First-principles data

With r²SCAN+rVV10, we obtain for niobium triselenide in P2₁/m, #11 (T = 600 K) (remark: metallic, and in good metals electrons carry most of the heat; by PBEsol, their part is 2.9 W/(m K) at 300 K; the lattice part leaves out scattering by electrons, so may be too high) a lattice thermal conductivity within one 100 nm grain (a) of 0.40 W/(m K), a lattice thermal conductivity within one 100 nm grain (b) of 3.4 W/(m K) and a lattice thermal conductivity within one 100 nm grain (c) of 0.70 W/(m K).
With DFT-r2SCAN, we obtain for Ce₄N₂Se₃ in C2/c, #15 (T = 600 K) a lattice thermal conductivity within one 100 nm grain (a) of 0.90 W/(m K), a lattice thermal conductivity within one 100 nm grain (b) of 1.1 W/(m K) and a lattice thermal conductivity within one 100 nm grain (c) of 0.94 W/(m K).
Calculations on Sc₂CF₂ in P3̄m1, #164 (T = 600 K) with r²SCAN+rVV10 yield a lattice thermal conductivity within one 100 nm grain (a) of 5.6 W/(m K), a lattice thermal conductivity within one 100 nm grain (b) of 5.6 W/(m K) and a lattice thermal conductivity within one 100 nm grain (c) of 2.4 W/(m K).
Calculations on Nd₃Si₂O₈Cl in C2/c, #15 (T = 600 K) with DFT-r2SCAN yield a lattice thermal conductivity within one 100 nm grain (a) of 0.99 W/(m K), a lattice thermal conductivity within one 100 nm grain (b) of 0.97 W/(m K) and a lattice thermal conductivity within one 100 nm grain (c) of 1.3 W/(m K).
With DFT-r2SCAN, we obtain for MgCr₅S₈ in I4̄m2, #119 (T = 600 K) a lattice thermal conductivity within one 100 nm grain (a) of 3.9 W/(m K), a lattice thermal conductivity within one 100 nm grain (b) of 3.9 W/(m K) and a lattice thermal conductivity within one 100 nm grain (c) of 3.0 W/(m K).
Calculations on Mg7SiN6 in Ibam (at 600 K) with DFT-r2SCAN yield a lattice thermal conductivity within one 100 nm grain (a) of 3.8 W/(m K), a lattice thermal conductivity within one 100 nm grain (b) of 3.8 W/(m K) and a lattice thermal conductivity within one 100 nm grain (c) of 3.3 W/(m K).
Calculations on InAl4Sb5 in Imm2 (at 300 K) with r²SCAN+rVV10 yield a lattice thermal conductivity within one 100 nm grain (a) of 9.1 W/(m K), a lattice thermal conductivity within one 100 nm grain (b) of 4.0 W/(m K) and a lattice thermal conductivity within one 100 nm grain (c) of 5.7 W/(m K).
With DFT-r2SCAN, we obtain for nabimusaite (KCa₁₂Si₄O₁₈(SO₄)₂F) (T = 300 K) a lattice thermal conductivity within one 100 nm grain (a) of 1.8 W/(m K), a lattice thermal conductivity within one 100 nm grain (b) of 1.8 W/(m K) and a lattice thermal conductivity within one 100 nm grain (c) of 1.2 W/(m K).
With DFT-r2SCAN, we obtain for CsNdO₂ in P6₃/mmc, #194 (T = 600 K) a lattice thermal conductivity within one 100 nm grain (a) of 2.6 W/(m K), a lattice thermal conductivity within one 100 nm grain (b) of 2.6 W/(m K) and a lattice thermal conductivity within one 100 nm grain (c) of 1.5 W/(m K).
With r²SCAN+rVV10, we obtain for Ba₂GeSe₄ in Ama2, #40 (T = 600 K) a lattice thermal conductivity within one 100 nm grain (a) of 0.32 W/(m K), a lattice thermal conductivity within one 100 nm grain (b) of 0.29 W/(m K) and a lattice thermal conductivity within one 100 nm grain (c) of 0.33 W/(m K).
With DFT-r2SCAN, we obtain for HoScS3 in Pnma (at 600 K) a lattice thermal conductivity within one 100 nm grain (a) of 1.0 W/(m K), a lattice thermal conductivity within one 100 nm grain (b) of 1.1 W/(m K) and a lattice thermal conductivity within one 100 nm grain (c) of 0.90 W/(m K).
Calculations on Sr₃CaCu₂O₆ in Cm, #8 (T = 300 K) with DFT-r2SCAN yield a lattice thermal conductivity within one 100 nm grain (a) of 3.5 W/(m K), a lattice thermal conductivity within one 100 nm grain (b) of 5.0 W/(m K) and a lattice thermal conductivity within one 100 nm grain (c) of 3.4 W/(m K).
Calculations on Ba₃ScRhO₆ in R3̄c, #167 (T = 600 K) with DFT-r2SCAN yield a lattice thermal conductivity within one 100 nm grain (a) of 1.8 W/(m K), a lattice thermal conductivity within one 100 nm grain (b) of 1.8 W/(m K) and a lattice thermal conductivity within one 100 nm grain (c) of 4.1 W/(m K).
With DFT-r2SCAN, we obtain for GdMoO4Br in P-1 (at 300 K) a lattice thermal conductivity within one 100 nm grain (a) of 0.97 W/(m K), a lattice thermal conductivity within one 100 nm grain (b) of 0.79 W/(m K) and a lattice thermal conductivity within one 100 nm grain (c) of 0.88 W/(m K).
With DFT-r2SCAN, we obtain for Mg₃CdO₄ in Pmn2₁, #31 (T = 300 K) a lattice thermal conductivity within one 100 nm grain (a) of 9.1 W/(m K), a lattice thermal conductivity within one 100 nm grain (b) of 7.2 W/(m K) and a lattice thermal conductivity within one 100 nm grain (c) of 12 W/(m K).
Calculations on SrAl₂Te₂Se₂ in Cccm, #66 (T = 600 K) with r²SCAN+rVV10 yield a lattice thermal conductivity within one 100 nm grain (a) of 0.86 W/(m K), a lattice thermal conductivity within one 100 nm grain (b) of 0.41 W/(m K) and a lattice thermal conductivity within one 100 nm grain (c) of 0.39 W/(m K).
Calculations on stannite copper zinc silicon selenide (T = 300 K) with DFT-r2SCAN yield a lattice thermal conductivity within one 100 nm grain (a) of 2.6 W/(m K), a lattice thermal conductivity within one 100 nm grain (b) of 2.6 W/(m K) and a lattice thermal conductivity within one 100 nm grain (c) of 2.1 W/(m K).
With DFT-r2SCAN, we obtain for hexagonal diamond silicon (T = 600 K) a lattice thermal conductivity within one 100 nm grain (a) of 26 W/(m K), a lattice thermal conductivity within one 100 nm grain (b) of 26 W/(m K) and a lattice thermal conductivity within one 100 nm grain (c) of 22 W/(m K).
Calculations on zinc germanate in R3̄, #148 (T = 600 K) with DFT-r2SCAN yield a lattice thermal conductivity within one 100 nm grain (a) of 1.7 W/(m K), a lattice thermal conductivity within one 100 nm grain (b) of 1.7 W/(m K) and a lattice thermal conductivity within one 100 nm grain (c) of 2.9 W/(m K).
With DFT-r2SCAN, we obtain for monazite-type lanthanum arsenate in P2₁/c, #14 (T = 600 K) a lattice thermal conductivity within one 100 nm grain (a) of 1.7 W/(m K), a lattice thermal conductivity within one 100 nm grain (b) of 1.4 W/(m K) and a lattice thermal conductivity within one 100 nm grain (c) of 1.6 W/(m K).
With DFT-r2SCAN, we obtain for CuMg₂(PO₄)₂ in P1̄, #2 (T = 600 K) a lattice thermal conductivity within one 100 nm grain (a) of 5.5 W/(m K), a lattice thermal conductivity within one 100 nm grain (b) of 4.4 W/(m K) and a lattice thermal conductivity within one 100 nm grain (c) of 4.0 W/(m K).
With r²SCAN+rVV10, we obtain for InAlSeS₂ in Cmc2₁, #36 (T = 600 K) a lattice thermal conductivity within one 100 nm grain (a) of 2.4 W/(m K), a lattice thermal conductivity within one 100 nm grain (b) of 0.39 W/(m K) and a lattice thermal conductivity within one 100 nm grain (c) of 1.9 W/(m K).
Calculations on niobium tetrabromide in C2/m, #12 (T = 600 K) with r²SCAN+rVV10 yield a lattice thermal conductivity within one 100 nm grain (a) of 0.31 W/(m K), a lattice thermal conductivity within one 100 nm grain (b) of 1.8 W/(m K) and a lattice thermal conductivity within one 100 nm grain (c) of 0.32 W/(m K).
With r²SCAN+rVV10, we obtain for HfTeSe in C2/m, #12 (T = 600 K) a lattice thermal conductivity within one 100 nm grain (a) of 0.77 W/(m K), a lattice thermal conductivity within one 100 nm grain (b) of 3.0 W/(m K) and a lattice thermal conductivity within one 100 nm grain (c) of 2.4 W/(m K).
With DFT-r2SCAN, we obtain for Sr₃ZnON₂ in P4/mmm, #123 (T = 300 K) a lattice thermal conductivity within one 100 nm grain (a) of 3.9 W/(m K), a lattice thermal conductivity within one 100 nm grain (b) of 3.9 W/(m K) and a lattice thermal conductivity within one 100 nm grain (c) of 4.0 W/(m K).
Calculations on Zn3BeO4 in I-42m (at 300 K) with DFT-r2SCAN yield a lattice thermal conductivity within one 100 nm grain (a) of 11 W/(m K), a lattice thermal conductivity within one 100 nm grain (b) of 11 W/(m K) and a lattice thermal conductivity within one 100 nm grain (c) of 9.4 W/(m K).
Calculations on Hf2FePtSb2 in I-42d (at 600 K) with DFT-r2SCAN yield a lattice thermal conductivity within one 100 nm grain (a) of 3.4 W/(m K), a lattice thermal conductivity within one 100 nm grain (b) of 3.4 W/(m K) and a lattice thermal conductivity within one 100 nm grain (c) of 3.1 W/(m K).
Calculations on Ba2Zn2As2O in C2/m (at 300 K) with DFT-r2SCAN yield a lattice thermal conductivity within one 100 nm grain (a) of 1.8 W/(m K), a lattice thermal conductivity within one 100 nm grain (b) of 2.3 W/(m K) and a lattice thermal conductivity within one 100 nm grain (c) of 1.4 W/(m K).
Calculations on Ca3Ga2P4 in Pnnm (at 300 K) with DFT-r2SCAN yield a lattice thermal conductivity within one 100 nm grain (a) of 1.6 W/(m K), a lattice thermal conductivity within one 100 nm grain (b) of 1.8 W/(m K) and a lattice thermal conductivity within one 100 nm grain (c) of 4.0 W/(m K).
Calculations on Ba₇Sn(BO₃)₆ in R3̄, #148 (T = 600 K) with DFT-r2SCAN yield a lattice thermal conductivity within one 100 nm grain (a) of 0.75 W/(m K), a lattice thermal conductivity within one 100 nm grain (b) of 0.75 W/(m K) and a lattice thermal conductivity within one 100 nm grain (c) of 0.86 W/(m K).
With r²SCAN+rVV10, we obtain for hexagonal lanthanum(III) chloride (T = 600 K) a lattice thermal conductivity within one 100 nm grain (a) of 0.98 W/(m K), a lattice thermal conductivity within one 100 nm grain (b) of 0.98 W/(m K) and a lattice thermal conductivity within one 100 nm grain (c) of 1.6 W/(m K).
Calculations on MgGa₂SnAs₄ in I4̄2m, #121 (T = 300 K) with r²SCAN+rVV10 yield a lattice thermal conductivity within one 100 nm grain (a) of 6.7 W/(m K), a lattice thermal conductivity within one 100 nm grain (b) of 6.7 W/(m K) and a lattice thermal conductivity within one 100 nm grain (c) of 5.7 W/(m K).